Calculated properties

compound	system	theory	total hafnium spin population [electrons]	total oxygen spin population [electrons]	total scandium spin population [electrons]	total silicon spin population [electrons]
baddeleyite-type HfO2	substitutional silicon on the hafnium site neighboring substitutional scandium on the hafnium site, q = -2, S = 1/2, approximately C1 symmetry	PBEsol on HSE06 geometries	0.07	0.36	0.00	0.56